1. slab model of the antipolar orthorhombic Pbca Hf0.5Zr0.5O2 (010) surface (free-standing, 6 cation layers), indexed on a 10.0 × 5.2 × 5.1 Å cell, Hf and Zr in alternate planes, with 5 H2O taken up on each face per 51 Å² cell: PBEsol on r2SCAN+rVV10 geometries (remark: the same calculation in r2SCAN+rVV10 missed its lab check; the bare film is only metastable) adsorption energy per H2O relative to the bare film (negative if favorable) -1.270 eV
2. vacuum-separated ZrO2 (010) slab containing 2 cation planes and constructed from the non-centrosymmetric orthorhombic structure (space group Pca2_1), polar axis c, with 2 H2O taken up on each face per 27 Å² cell: LDA on r2SCAN+rVV10 geometries (remark: the same calculation in r2SCAN+rVV10 missed its lab check; the bare film is only metastable) adsorption energy per H2O relative to the bare film (negative if favorable) -1.850 eV
3. vacuum-separated HfO2 (011) slab containing 8 cation planes and constructed from the non-centrosymmetric orthorhombic structure (space group Pca2_1), polar axis c, with 3 × (O added as a peroxide) on each face per 37 Å² cell: PBEsol on r2SCAN+rVV10 geometries (remark: not checked against measurements; includes the effect of the field from its faces' net charge; the bare film is only metastable) chemisorption energy per O from O2 as a peroxo species on the bare film (negative when favoured) 0.343 eV